At the r2SCAN level, the (11-20) surface of ZrNb2WN4 (P3m1) (4.5 Å film) shows a DOS near E$_F$ (about ±0.2 eV) of 0.591 states/eV per atom.
According to TASK, CrIr (P4/mmm, no. 123) (remark: doubtful: the cells may be in different spin or electronic states, so their differences needn't come from the stated change) has a DOS near E$_F$ (about ±0.2 eV) of 0.771 states/eV per atom.
At the HISS level, Zr4NiZn3 (P4/mmm) shows a DOS near E$_F$ (about ±0.2 eV) of 0.657 states/eV per atom.
According to HSE06, a (110) film of RuPdGa2 (about 9 Å thick, with Al for the outermost Ga) has a DOS near E$_F$ (about ±0.2 eV) of 0.284 states/eV per atom.
According to OFR2, ScAlGe (I4/mmm, no. 139) has a DOS near E$_F$ (about ±0.2 eV) of 0.391 states/eV per atom.
At the r2SCAN level, LaRhSb$_2$(101) (P4/nmm, no. 129) (t$_{film}$ = 12.0 Å) shows a DOS near E$_F$ (about ±0.2 eV) of 0.549 states/eV per atom.
According to LDA, GeTiTe$_3$ (R-3, no. 148) has a DOS near E$_F$ (about ±0.2 eV) of 0.574 states/eV per atom and a highest spin magnetic moment among all atomic sites of 0.000 Bohr magnetons.
According to LDA, the (010) surface plane of Cr$_2$B (dichromium boride) (Fddd, no. 70) (t$_{film}$ = 5.5 Å) has a DOS near E$_F$ (about ±0.2 eV) of 0.983 states/eV per atom.
According to PBEsol, Pt$_3$AuZn$_2$ (P4/mmm, no. 123) has a DOS near E$_F$ (about ±0.2 eV) of 0.324 states/eV per atom, an arithmetic mean of the Voigt and Reuss shear moduli of 56.54 GPa, a VRH-averaged elastic modulus E of 155.7 GPa, an elastic constant C$_{11}$ of 311.1 GPa, an elastic constant C$_{12}$ of 136.5 GPa and an elastic constant C$_{13}$ of 193.1 GPa.
At the r2SCAN level, TiRhCoZn (F-43m) shows a DOS near E$_F$ (about ±0.2 eV) of 0.163 states/eV per atom and an average Fermi velocity of 3.880 10⁵ m/s.
At the r²SCAN+SOC level, Ta$_4$AlSi(100) (I422, no. 97) (t$_{film}$ = 12.4 Å) shows a DOS near E$_F$ (about ±0.2 eV) of 0.675 states/eV per atom.
At the PBEsol level, a (110) slab of LuCd (thickness of about 13 Å, with substitution of the outermost Cd by Pd) shows a DOS near E$_F$ (about ±0.2 eV) of 0.706 states/eV per atom.
At the PBEsol level, a (100) slab of BaCaZn (around 14 Å in thickness, indices relative to the ordered structure's axes, outermost Ca exchanged for Mg) shows a DOS near E$_F$ (about ±0.2 eV) of 1.002 states/eV per atom.
According to HSE06, TaNb$_4$Ga$_3$(101) (I4/mcm, no. 140) (t$_{film}$ = 6.8 Å) (remark: doubtful: the average over energy may be far from the value at the Fermi level itself, and can even change the other way) has a DOS near E$_F$ (about ±0.2 eV) of 0.586 states/eV per atom.
At the r2SCAN level, the (11-20) surface of Ag5Cu (P-3m1) (8.5 Å film) (remark: doubtful) shows a DOS near E$_F$ (about ±0.2 eV) of 0.205 states/eV per atom.
According to GAM, the (100) surface of Au8In (C2/m) (17.2 Å film) has a DOS near E$_F$ (about ±0.2 eV) of 0.280 states/eV per atom.
According to HSE12, Hf$_2$FeCu(110) (P4/mmm, no. 123) (t$_{film}$ = 4.4 Å) has a DOS near E$_F$ (about ±0.2 eV) of 0.435 states/eV per atom, a spin polarization around the Fermi energy of 3.08 % and a highest spin magnetic moment among all atomic sites of 2.348 Bohr magnetons.
According to r²SCAN+SOC, Cu$_2$HfP$_2$ (P-3m1, no. 164) has a DOS near E$_F$ (about ±0.2 eV) of 0.107 states/eV per atom.
At the HSE06 level, ScPd$_2$Ga(10-10) (P6$_3$/mmc, no. 194) (t$_{film}$ = 11.1 Å) shows a DOS near E$_F$ (about ±0.2 eV) of 0.524 states/eV per atom.
At the PBEsol level, the (100) surface of ZrIn2Al (I4/mmm) (10.3 Å film) (remark: doubtful) shows a DOS near E$_F$ (about ±0.2 eV) of 0.615 states/eV per atom.
At the r2SCAN level, La$_2$CuZnSi$_2$ (P-6m2, no. 187) shows a DOS near E$_F$ (about ±0.2 eV) of 0.743 states/eV per atom.
According to r2SCAN, W$_2$Co$_3$Pt$_4$(110) (C2/m, no. 12) (t$_{film}$ = 10.3 Å) has a DOS near E$_F$ (about ±0.2 eV) of 0.752 states/eV per atom, a spin polarization around the Fermi energy of -35.26 % and a highest spin magnetic moment among all atomic sites of 1.841 Bohr magnetons.
At the r2SCAN level, Fe4Pt2Pd2Ni (C2/m) shows a DOS near E$_F$ (about ±0.2 eV) of 0.616 states/eV per atom, a spin polarization around the Fermi energy of -58.03 % and a highest spin magnetic moment among all atomic sites of 3.260 Bohr magnetons.
According to N12, GdCu2In (Fm-3m) has a DOS near E$_F$ (about ±0.2 eV) of 0.578 states/eV per atom, an average Fermi velocity of 4.319 10⁵ m/s, a spin polarization around the Fermi energy of -38.78 % and a highest spin magnetic moment among all atomic sites of 6.702 Bohr magnetons.